DFT results

Task: estimate the HSE06 on r2SCAN geometries result for a Ga atom (neighbours O at 1.82, 1.85, 1.87 and 1.91 Å; nearest metal Ga at 3.04 Å; 4.22 Å from the defect) at an O vacancy (charge +1; the missing O was bonded to 1 In and 2 Ga; nearest metals Ga at 2.2 Å, In at 2.3 Å, Ga at 2.9 Å, In at 2.9 Å and Zn at 3.6 Å) in amorphous InGaZnO4 (remark: a learned potential made the glass; this form is never the stable one in HSE06).
Answer: net s spin on the atom (in its PAW sphere) 0.003 electrons, net p spin on the atom (in its PAW sphere) 0.003 electrons and net d spin on the atom (in its PAW sphere) 0.001 electrons